Formula; Space group; Case; Functional; Remark; Result
C interstitial at SiO2/4H-SiC interfaces on the two polar faces; -; SiO2/4H-SiC interface #2 (C-face, (000-1)), 4.5 Å on the amorphous SiO2 side, neighbours 1 O + 1 Si for q = +2 and 1 O + 2 Si for q = -2; HSE; "one site in one model; includes a wider rearrangement of the stack; its rebonding leaves an atom further out short of a bond; involves a charge that breaks a bond of the interface's own; not converged with the cell's size; this method missed its lab check"; "0/-1 trap level above the valence band edge of 4H-SiC 3.07 eV; 0/-1 ionization level below the CBM of 4H-SiC 0.06 eV; Fermi level above the amorphous SiO2 VBM at which charge states 0 and -1 have equal formation energy 5.26 eV; conduction band minimum of amorphous SiO2 minus the (0/-1) charge transition level 2.22 eV"
ZrHfO4; Pc; sulfur atom occupying an oxygen lattice site (S_O), 2Hf+1Zr-coordinated O site (mean 2.11 Å), net spin polarization 1 μB in the +3 charge state and 0 μB in the +2 charge state, +2 state taken in its metastable configuration; DD-r²SCAN; one charge is never the lowest (negative U); "configuration coordinate displacement ΔQ for the +3/+2 transition 3.25 amu^½ Å; maximum ionic displacement between the +3 and +2 charge states 0.29 Å"
amorphous gallium zinc oxide with an atomic Ga:Zn ratio of 5:1; -; "Ga atom (bonded to 4 O; 3.30 Å from the defect) at an O vacancy holding one H (charge +1; as H on metal; the missing O was bonded to 2 Ga and 1 Zn; nearest metals Ga at 1.7 Å, Zn at 2.0 Å, Ga at 2.5 Å, Ga at 2.8 Å and Ga at 3.2 Å)"; LAK on r²SCAN geometries; "such values missed their lab check; a learned potential made the glass"; quadrupole interaction constant C_Q of the ⁷¹Ga nucleus -6.9 MHz
Si0.5Ge0.5(100)-(2×1), with one Cl on each dimer atom; -; one impact of a neutral 15 eV Ar atom, incident along the normal, on a line that passes 0.53 Å from Cl 2.0 Å above the top and 1.22 Å from Ge at the top, slab at 0 K, depths below the host's highest atom, negative above it; r²SCAN molecular dynamics; one trajectory, not a mean; "potential energy gain after 60.1 fs 2.88 eV; potential energy gain after 74.8 fs 5.08 eV; potential energy gain after 92.8 fs 7.76 eV; potential energy gain after 107.8 fs 8.20 eV; potential energy gain after 137.8 fs 7.43 eV; potential energy gain after 152.8 fs 7.79 eV"
amorphous indium zinc oxide with an atomic In:Zn ratio of 1:5; -; Zn atom (bonded to 5 O at 1.94 to 2.49 Å), defect-free, melt-quenched sample 3; LAK on r²SCAN geometries; "such values missed their lab check; a learned potential made the glass"; ⁶⁷Zn quadrupole coupling constant (C_Q) -21.9 MHz
Al4Sb3As; P-43m; Ru on Al's site, an ordered alloy; G0W0 from r²SCAN + r²SCAN+rVV10 relaxation energies; "spin-orbit coupling matters here, and is left out; less sure for a partly filled d or f shell; not converged with the cell's size; not checked against measurements"; "E(+/0) - E_VBM 0.67 eV; acceptor ionization energy (0/-) 1.28 eV"
sulfur outdiffusion at the tantalum (110) surface; -; sulfur at 1.6 atoms per nm², moving from its lowest energy minimum at depths of 2.15 to 4.3 Å to its lowest at depths up to 2.15 Å; RPBE on rescaled rev-vdW-DF2 geometries; "not checked against measurements; the saddle leads to a state with a displaced host atom"; ZPE-uncorrected overall barrier 1.56 eV
dissociative electron attachment to gas-phase ZnCl(OAc) producing ZnCl⁻ and OAc; -; -; CCSD(T)//ωB97X-D3(BJ); not checked against measurements; 0 K thermochemical limit for the reaction 2.50 eV
the aqueous cleavage of the Si-N bond of SiF3-NHSi(OH)3 (a cluster model of silicon nitride) by acid hydrolysis with H3O⁺; -; 3 further explicit waters, etchant at 1 mol/L, associative path; ωB97M-V/SMD//B3LYP-D4; this method missed its lab check; "Gibbs free energy change for forming the third intermediate (adduct) from the isolated reactants at 25 °C 9.2 kJ/mol; Gibbs free energy of the fourth transition state (Si-N bond cleavage) relative to the separated reactants at 25 °C 26.8 kJ/mol; ΔG of the product complex vs. separated reactants (25 °C) -26.7 kJ/mol"
OH,H-co-terminated Si(100)-(2×1), one OH and one H per dimer, with same-side placement of every OH in the row; -; etch step (*Si)2(*SiH)Si(OH) + HF(g) + HF(g) → (*Si)2SiF(OH) + *SiH2 + HF(g) (HF breaking the Si-Si dimer bond, with a second HF as the proton's relay), cell area 1.18 nm²; rev-vdW-DF2//r²SCAN+rVV10; "r2SCAN+rVV10 missed its lab check on barriers; a higher saddle may lie on the way; the surface is metastable, as it has a lower form"; "intrinsic barrier from the adsorbed state 1.83 eV; TS energy relative to separated reactants 0.42 eV; E_a,rev (from the adsorbed products) 2.20 eV"
InP; F-43m; V_P at the In core of the perfect 60° dislocation, Burgers vector 1/2⟨110⟩, line along ⟨110⟩, glide plane (111), core structure: glide set, with a 5/7 ring and a single period, one defect per 16.7 Å of line; HSE06 on r²SCAN geometries; "the same calculation in r2SCAN missed its lab check in Si; includes the potential of a charged line, which depends on the cell"; "segregation energy to the dislocation with E_F at VBM + 0.24 eV, sign chosen so that positive means attraction 0.93 eV; segregation energy to the dislocation with E_F at VBM + 1.2 eV, sign chosen so that positive means attraction 1.78 eV"
Si2H6* → SiH3SiH2* + H* on Co/Si-terminated CoSi(100) with 3.2 Me-amd per nm²; -; 1.56 nm² cell, Me-amd: N,N'-dimethylacetamidinate; r²SCAN+rVV10//rev-vdW-DF2; "the same calculation in rev-vdW-DF2 missed its lab check on clean surfaces' barriers; the layer has a lower arrangement that the search missed; the slab's lower magnetic state isn't used"; transition-state energy referenced to the vapor-phase reactant -1.25 eV
the reaction Zr(C2H4)I3* → ZrI3* + C2H4* on Al-terminated D023-ZrAl3(110); -; -; rev-vdW-DF2; this method puts whole depositions too far uphill; ΔE_rxn (species adsorbed separately) 0.36 eV
wurtzite BeO; P63mc; interstitial Sb, in the lowest form on its migration path; r²SCAN; "a rival form or path lies close; not checked against measurements"; "defect relaxation volume in charge state -1 at E_F = E_VBM 36.6 Å^3; relaxation volume for q = -1, E_F at the CBM 28.7 Å^3"
zinc-blende ZnS; F-43m; Na on Zn's site next to a vacancy of Zn, charge -1, atom: S with 1 S at 2.11 Å, 2 Zn at 2.40 Å and 1 Na at 2.61 Å, 2.0 Å from the defect; r²SCAN; -; "ground-state q_Bader(S) -0.55 e; change in S Bader charge relative to the perfect crystal 0.39 e"
parallel bilayer of MoGe2N4 in AbBcBbA AbBcBbA stacking; -; bottom-up stacking notation, uppercase anions; rev-vdW-DF2; not checked against measurements; "ΔE w.r.t. AbBcBbA BcCaCcB stacking 64.76 meV per unit cell; perpendicular distance between facing atomic planes of neighbouring layers 3.457 Å"